Computed values

DFT-PBE run on tetragonal Ce₂Ti₂Ge₂N (I4/mmm, No. 139) finished: formation energy per atom = -1.03 eV atom⁻¹
r2SCAN+U run on KNi2MnCrF12 (Pmm2) finished: calculated band gap = 0.44 eV
DFT (r2SCAN) run on hexagonal Mg₂Ni₃Ga (P6₃/mmc, No. 194) finished: magnetic moment per atom = 0.00 μB/atom
DFT (r2SCAN) run on rhombohedral Li₄Ni₃MnO₈ (R-3m, No. 166) finished: ρ = 4.77 g cm⁻³, energy relative to competing phases = 22 meV atom⁻¹, energy of cohesion = 4.64 eV atom⁻¹, DOS at the Fermi level = 0.27 per eV per atom
DFT (r2SCAN) run on monoclinic Os₂SbAsTe₂ (P2₁, No. 4) finished: formation energy per atom = -0.10 eV atom⁻¹
DFT (r2SCAN) run on tetragonal Fe₃Co₂Ga (P4/mmm, No. 123) finished: magnetic anisotropy field calculated with the r2SCAN functional = 0.6 T, magnetic hardness parameter κ (r2SCAN) = 0.41, theoretical maximum energy product (r2SCAN) = 630 kJ/m³, magnetic polarization (J = μ_0M) from r2SCAN = 1.89 T
DFT (r2SCAN) run on orthorhombic FeCoSi (Pnma, No. 62) finished: largest site-resolved magnetic moment = 2.66 Bohr magnetons, saturation magnetic polarisation Js = 1.03 T, absolute DOS spin polarization at EF = 8 %, min(E_non-FM) − EFM = 78 meV per magnetic atom
DFT (r2SCAN) run on rhombohedral Mg₂Ni₃Al (R-3m, No. 166) finished: average volume per atom = 13.6 Å3/atom
r2SCAN+rVV10 run on tetragonal PdGa₂S₄ (P4₂/mnm, No. 136) finished: average volume per atom = 21.5 Å3/atom
DFT (r2SCAN) run on cubic HfTaReNi (F-43m, No. 216) finished: average volume per atom = 16.0 Å3/atom
DFT (r2SCAN) run on LaCoC2 (Cc) finished: formation energy per atom = -0.31 eV atom⁻¹
DFT (r2SCAN) run on KLiF2 (P4/nmm) finished: ρ = 2.66 g cm⁻³, energy relative to competing phases = 7 meV atom⁻¹, energy of cohesion = 4.08 eV atom⁻¹
DD-RSH-CAM with spin-orbit coupling run on orthorhombic K₂AgAs (Cmcm, No. 63) finished: calculated minimum direct energy gap less the fundamental gap with the dielectric-dependent range-separated hybrid DD-RSH-CAM = 0.16 eV
DFT-PBE run on monoclinic Ca₃Ge₄B₁₂ (P2/m, No. 10) finished: formation energy per atom = -0.32 eV atom⁻¹
DD-RSH-CAM run on KMgAlP2 (I-4m2) finished: calculated band gap = 2.54 eV
r2SCAN+rVV10 run on orthorhombic BaRuO₃ (barium ruthenate) (Cmcm, No. 63) finished: spin polarisation of the current along its most favourable direction = 0.0 %, maximal altermagnetic spin-splitting energy = 0.00 eV, avg. altermagnetic splitting ΔE_avg = 0.000 eV, energy gain of the most stable altermagnetic configuration over the lowest non-altermagnetic one = -49.6 meV per magnetic atom
DFT-PBEsol run on RaBa3Ta2O9 (P321) finished: ρ = 7.46 g cm⁻³
DFT (r2SCAN) run on LuNi4SnB (F-43m) finished: calculated band gap = 0.00 eV
r2SCAN+D4 run on (NO2)ClO4 (C2/c) finished: calculated band gap = 2.36 eV
DFT (r2SCAN) run on hexagonal CaNi₃ZnIn (P-62m, No. 189) finished: formation energy per atom = -0.24 eV atom⁻¹
DFT-PBE run on hexagonal VFeB (P-62m, No. 189), NM calculation finished: average volume per atom = 9.5 Å3/atom
DFT (r2SCAN) run on PtCuB (Fddd) finished: average volume per atom = 12.6 Å3/atom
r2SCAN+rVV10 run on cubic IrTe₂ (iridium ditelluride) (Pa-3, No. 205) finished: ρ = 10.94 g cm⁻³, energy relative to competing phases = 79 meV atom⁻¹, energy of cohesion = 4.46 eV atom⁻¹, DOS at the Fermi level = 0.76 per eV per atom; vs expt.: IrTe2 (P-3m1): density 10.3 g/cm³ (X-ray density)
DFT-PBE run on PdO (P42/m) finished: ρ = 8.43 g cm⁻³, energy relative to competing phases = 61 meV atom⁻¹, energy of cohesion = 3.81 eV atom⁻¹, DOS at the Fermi level = 0.23 per eV per atom; vs expt.: PdO (P42/mmc): density 8.3 g/cm³, cohesive energy 741 kJ/mol (heats of formation)